We ran PBEsol on tetragonal PbTiO3 with a 180° domain wall parallel to (100) (at +1% biaxial strain perpendicular to the polar axis) (remark: the same calculation in r2SCAN+rVV10 missed its lab check) and found that its wall width 2ξ of a tanh profile is 3.5 Å.
When COOH* → CO2* + H* on Mo(110) already carrying 10.7 × 10¹⁴ O adatoms/cm² (A = 1.12 nm²) is calculated with harmonic transition-state theory on rev-vdW-DF2 (remark: this method missed its lab check on clean surfaces' barriers; the layer has a lower arrangement that the search missed; the barrier may be far too high, as the path may not begin at the reactant's lowest pose; the layer rearranges into a higher form than its reference, and a lower one may exist), the log10 of the forward rate constant in s⁻¹ (200 °C) is -3.3, the log10 of the forward rate constant in s⁻¹ (300 °C) is -0.5 and the log10 of the forward rate constant in s⁻¹ (400 °C) is 1.5.
When gaseous V(NEtMe)3⁺ (doublet, rearranged, cation of: tris(ethylmethylamido)vanadium) is calculated with ωB97X-D3(BJ), the shortest V-N distance is 1.789 Å.
When the Hf self-interstitial (Hf(i)) in HfSi (space group Pnma) is calculated with PBEsol + transition-state theory with r2SCAN vibrations (remark: the same calculation in r2SCAN missed its lab check on diffusion in compounds; its lowest form is Hf on Si's site plus Si interstitial; a lower path may exist), the log10 of the defect's own diffusion coefficient in cm²/s at 300 °C (along b) is -16.7.
When C15 MgCu2 (cell and coordinates from the r²SCAN meta-GGA) is calculated with LAK + Boltzmann transport with a constant mean free path (remark: the same calculation in r2SCAN missed its lab check), the ordinary weak-field Hall coefficient at 295 K (negative if electron-like) is -1.59 ×10⁻¹⁰ m³/C.
When a C substitutional on As adjacent to H in an interstitial position (C(As)–H(i)) in zinc-blende GaAs (charge 0, atom: As with 4 Ga at 2.40 to 2.48 Å, 3.5 Å from the defect) is calculated with HSE06 ΔSCF on r2SCAN geometries (remark: such values missed their lab check; one k-point can split like atoms by about 0.3 eV), the core-level As 3d binding-energy shift (relative to the perfect crystal) is 0.20 eV.
When Ta(NH2)I4(ads) → Ta(NH2)I3(ads) + I(ads) on ε-TaN(10-11) (N termination) is calculated with harmonic transition-state theory on rev-vdW-DF2 (remark: this method missed its lab check on barriers; the barrier may be far too high, as the path may not begin at the reactant's lowest pose), the log10 of the forward rate constant in s⁻¹ (200 °C) is 5.4, the log10 of the forward rate constant in s⁻¹ (300 °C) is 6.5, the log10 of the forward rate constant in s⁻¹ (400 °C) is 7.4 and the log10 of the backward rate constant in s⁻¹ (300 °C, per site at unit coverages) is -4.8.
We ran r2SCAN ΔSCF on r2SCAN+rVV10 geometries on an O atom (in CO; bonded to C, and to Zn of the surface) of reacted CO (turned into CHO2 (with OH from the slab, on In and Zn)) on a-InGaZnO4 with OH coverage of 6.9 nm⁻² (0.86 nm⁻² coverage) (remark: not checked against measurements; one small patch, and a learned potential made the glass; the surface is metastable, as it has a lower form; other products may be lower) and found that its core-level O 1s binding-energy shift (relative to O bonded to C in gaseous CO) is -5.45 eV, its initial-state part of the O 1s shift (relative to O bonded to C in gaseous CO) is -2.22 eV and its final-state (screening) part of the O 1s shift (relative to O bonded to C in gaseous CO) is -3.23 eV.
We ran r2SCAN+rVV10 on a C atom (bonded to O and Ir of the surface) of reacted CF (split into CO (with O from the slab, on Ir) and F (on Ir)) on Ir(111), with a quarter layer of O in fcc hollows (2×2) (coverage 0.98 per nm²) (remark: other products may be lower) and found that its bond length C-O (to the surface) is 1.14 Å, its bond length C-Ir (to the surface) is 1.85 Å and its height above the adsorbate-free surface's top heavy atom is 0.8 Å.
When gaseous Al(tmeda)H3 in the saturated vapor over solid Al(tmeda)H3 (chain structure, space group P21/c, 4 formula units per primitive cell) is calculated with r2SCAN-D4//rev-vdW-DF2 (remark: the same calculation in rev-vdW-DF2 missed its lab check on differences between like compounds; melting and decomposition are ignored; this method overstates metal-organics' vapor pressures, on average over tenfold), the mole fraction (at the temperature where the vapor pressure is 1 Torr) is 1.
When Sn on Si's site next to a vacancy of O in α-quartz SiO2 (space group P3221) (net spin 0 μB at charge +2 and 1 μB at charge +1) is calculated with HISS (remark: it has rearranged away from the named sites; one charge is never the lowest (negative U); an unsure charge correction; the carrier changes its orbital on the way; one vibration describes it poorly; such barriers missed their lab check, and real ones can be far lower), the classical capture barrier from the configuration-coordinate curves (hole capture at charge +1) is 0.10 eV and the Marcus capture barrier (hole capture at charge +1) is 0.00 eV.
When an O vacancy (charge +1) in amorphous In-Ga-Zn oxide (In:Ga:Zn = 1:1:2) is calculated with HSE06 on r2SCAN geometries (remark: not checked against measurements; a learned potential made the glass; such forms are almost never the stable ones; some sites may ionize in a larger cell; some sites aren't minima in HSE06), the standard deviation of the whole ESR pattern from In, Ga and H hyperfine splittings (mean over 36 sites) is 183.7 mT, the standard deviation of the whole ESR pattern from In, Ga and H hyperfine splittings (lowest of 36 sites) is 16.2 mT, the standard deviation of the whole ESR pattern from In, Ga and H hyperfine splittings (highest of 36 sites) is 557.2 mT and the scatter (1σ) of the standard deviation of the whole ESR pattern from In, Ga and H hyperfine splittings (over 36 sites) is 163.8 mT.
We ran B2GP-PLYP-D3(BJ)//ωB97X-D3(BJ) on gaseous Rh(O)H (name: hydridooxorhodium) (remark: not checked against measurements; a ground state's spin is unsure) and found that its adiabatic electron affinity is 1.72 eV and its anion vertical detachment energy is 2.25 eV.
We ran PBEsol on P21/c HfO2 with 6.25% of the cations replaced by Ce (no applied stress, one SQS realization with cell contents Hf30Ce2O64) (remark: not checked against measurements) and found that its calculated band gap (counting any defect levels) is 2.17 eV.
When Pca2₁ Hf0.75Zr0.25O2 with 3.12% Sr on cation sites, compensated by vacancies on 1.56% of O sites (no applied stress, one SQS realization with cell contents Hf23Zr8SrO63) is calculated with r2SCAN+rVV10, the effective coordination number of O is 3.4 and the mean bond length of O is 2.133 Å.
When the gas-phase dissociative electron attachment e⁻ + Y(MeCp) → Y + MeCp⁻ is calculated with CCSD(T)//ωB97X-D3(BJ) (remark: not checked against measurements; a ground state's spin is unsure; an atom's spin-orbit lowering may be too small), the thermochemical threshold energy at 0 K is 2.55 eV.
We ran r2SCAN on HSE06 geometries on a Cu substitutional on Zn adjacent to a missing Zn atom (CuZn–VZn) in wurtzite ZnO (space group P63mc) (charge -2, spin 1/2, about Cs symmetry, nucleus: Zn with 4 O at 1.95 to 1.98 Å, 3.23 Å from the atom with the most spin, mean of 2 alike) (remark: the isotropic part lacks core polarization) and found that its isotropic ⁶⁷Zn hyperfine coupling a is -1.37 MHz and its axial ⁶⁷Zn hyperfine coupling b (A∥ = a + 2b) is 0.07 MHz.
When the band of the O-H stretch of OH bonded to two Hf (one mode per cell) at the reacting site after the step O-H* + SiMe3(NMe2) → O-SiMe3* + HNMe2 on hydroxylated (-111) surface of monoclinic HfO2 with 2.3 terminal OH/nm² and 2.3 bridging OH/nm² (simulation cell of 1.3 nm²) is calculated with rev-vdW-DF2 (remark: such values missed their lab check in r2SCAN+rVV10; the product may have lower forms), the harmonic wavenumber is 3614 cm-1.
When SiH2(NEt2)2 adsorbed on a free monolayer of MoS2 (0.72 intact molecules per nm²) is calculated with rev-vdW-DF2//r2SCAN+rVV10 (remark: not checked against measurements), the adsorption energy (negative if bound) is -0.68 eV.
We ran HSE06 on r2SCAN geometries on a Zn atom (bonded to 4 O at 1.89 to 2.09 Å) in amorphous In-Ga-Zn oxide (In:Ga:Zn = 4:2:3) (defect-free, quenched sample 6) (remark: such values missed their lab check; a learned potential made the glass) and found that its quadrupole coupling C_Q of ⁶⁷Zn is 20.2 MHz.
When interstitial hydrogen close to the interface of amorphous Al2O3 with the (001) face of In2O3 in the bixbyite structure (distance to interface 2 = 4.9 Å, in a-Al2O3, CN(O) = 1 at q = +1, CN(Al) = 2 at q = -1) is calculated with HISS (remark: one site in one model; one charge is only metastable; the same calculation in HSE06 missed its lab check), the transition level above valence band of bixbyite In2O3 (+1/0) is 6.24 eV and the transition level above valence band of bixbyite In2O3 (+1/-1) is 4.68 eV.
We ran r2SCAN+rVV10 on the band of the bend of NH bonded to three Ga (2 modes per cell) at the reacting site after the step H2O(g) → OH* + H* (at two bonded surface atoms (bare Ga and bare N)) on clean GaN(10-10) (simulation cell of 1.3 nm²) (remark: not checked against measurements; the product may have lower forms) and found that its infrared intensity (per cell, field normal to the surface) is 14 km/mol.
When wz-Al0.67Sc0.33N with a cation-site Gd concentration of 4.17% (no applied stress, one SQS realization with cell contents Al30Sc16Gd2N48) is calculated with r2SCAN (remark: the same calculation in HSE06 missed its lab check; 4f levels left out), the calculated band gap (counting any defect levels) is 3.61 eV.
We ran a mean-field microkinetic model on optB88-vdW//rev-vdW-DF2 (worse than guessing on published processes) on the Ru(Me-amd)2(CO)2/H2 thermal ALD process for Ru on Ru(10-15) (doses: 10 Pa for 2 s then 100 Pa for 10 s, with 5 s purges, Me-amd: N,N'-dimethylacetamidinate) (remark: this model missed its lab check; every site acts as a step edge in the model; the precursor already loosens a ligand as it lands; the model has no sink for the precursor's carbon, so any that stays limits growth; self-limited growth, with solid C favoured; growth that counts as self-limited may still rise with the dose) and found that its net Ru growth per cycle (200 °C) is 17 atoms/nm², its net Ru growth per cycle (300 °C) is 6.7 atoms/nm² and its net Ru growth per cycle (400 °C) is 4.6 atoms/nm².
When regular Ga-O bond near the a-Al2O3/a-InGaZnO4 interface (2.3 Å into the amorphous InGaZnO4 from interface 1, total charge 0, reaction: among the atoms of Ga-O + H2, a step that breaks Ga-O, In-O, In-O, In-O, Zn-O, Zn-O, Zn-O, O-Al and H-H and forms In-O, In-O, Zn-O, Zn-H, Zn-O, O-H and O-Al) is calculated with r2SCAN (remark: one path at one site in one model; may include a change elsewhere in the stack; not checked against measurements), the energy of the initial state relative to the neutral site alone and H2 in the gas is 0.48 eV and the energy of the final state relative to the neutral site alone and H2 in the gas is 1.16 eV.
When CH3NCH on Hf/N-terminated HfN(100) is calculated with rev-vdW-DF2 (remark: the program warned about an electronic state), the net Bader charge on the adsorbate is -0.77 e, the work function change on adsorption (one adsorbate per 1.03 nm²) is -0.02 eV and the highest harmonic wavenumber of the adsorbate is 2971 cm-1.
When the reaction O-H* + Ru(EtCp)2 → O-Ru(EtCp)* + EtCpH (Ru(EtCp)2 = bis(ethylcyclopentadienyl)ruthenium) at a full inhibitor layer of bis(dimethylamino)dimethylsilane (bound by SiMe2(NMe2)2 + H* → SiC4H12N* + C2H7N; 2.3 per nm²) on hydroxylated monoclinic ZrO2(-111) facet bearing 4.5 bridging OH groups per square nanometer (in-plane cell area 1.33 nm², pressure of the gas 10 Pa) is calculated with transition-state theory on rev-vdW-DF2//r2SCAN+rVV10 (remark: not checked against measurements; from a constrained structure, not a true saddle; the final products' energy is unknown; the reference layer relaxed to a lower form; with estimated vibrations), the log10 of the net rate per site in s⁻¹, ignoring competing reactions (150 °C) is -78.3, the log10 of the net rate per site in s⁻¹, ignoring competing reactions (250 °C) is -63.7 and the log10 of the net rate per site in s⁻¹, ignoring competing reactions (350 °C) is -53.8.
When the etch step (*Si)2(*SiH)SiH + HCl(g) → (*Si)2SiHCl + *SiH2 (HCl breaking the Si-Si dimer bond; doped with P; P in place of a subsurface Si, two bonds from the site) on H/Si(100)-(2×1) with H-Si-Si-H dimers (in-plane cell area of 1.18 nm²) is calculated with rev-vdW-DF2//r2SCAN+rVV10 (remark: r2SCAN+rVV10 missed its lab check on barriers; a state is metallic, and so sensitive to the k-mesh; for very heavy doping, and the dopant's effect is uncertain by about 0.1 eV), the activation barrier (from the adsorbed state) is 1.14 eV, the transition-state energy (relative to the separated reactants) is 0.99 eV, the reverse barrier is 1.72 eV and the overall barrier (largest rise from any state to a later one) is 1.14 eV.
When F adsorbed on free-standing monolayer 1T-PtS2 is calculated with HSE06 (remark: a hybrid suits the metal reservoir poorly; not checked against measurements), the formation energy when neutral (from F2 gas) is -0.73 eV.
When Cl in an interstitial position (Cl(i)) in Al8Mo3 (space group C2/m) (β = 101°) is calculated with LAK + defect scattering theory (remark: not checked against measurements; only the initial slope, as a whole at.% may add far less; may not be converged with the cell's size), the residual resistivity in the dilute limit (averaged over directions) is 16600 μΩ cm per at.%.
When Pca2₁ HfO2 with 6.25% Sm on cation sites, compensated by vacancies on 1.56% of O sites (σ = 0, Hf30Sm2O63 SQS (one configuration), monodomain, direction 1 = longest axis, direction 3 = +P defined from the fluorite structure) is calculated with PBEsol (remark: not checked against measurements), the piezoelectric constant e33 is -1.38 C/m², the piezoelectric constant e31 is -1.41 C/m², the piezoelectric constant e32 is -1.42 C/m², the piezoelectric constant e15 is -0.22 C/m² and the piezoelectric constant e24 is 0.64 C/m².
When gaseous VCl3(OEt) (name: trichloro(ethoxo)vanadium) is calculated with binary-encounter-Bethe (BEB) theory on Hartree-Fock orbitals with an ωB97M-V threshold (remark: not checked against measurements; Hartree-Fock's electronic state may differ from DFT's), the total electron-impact ionization cross section at 10 eV is 0.0784 Å², the total electron-impact ionization cross section at 12 eV is 0.270 Å², the total electron-impact ionization cross section at 15 eV is 1.52 Å², the total electron-impact ionization cross section at 20 eV is 5.55 Å², the total electron-impact ionization cross section at 30 eV is 11.4 Å² and the total electron-impact ionization cross section at 50 eV is 16.6 Å².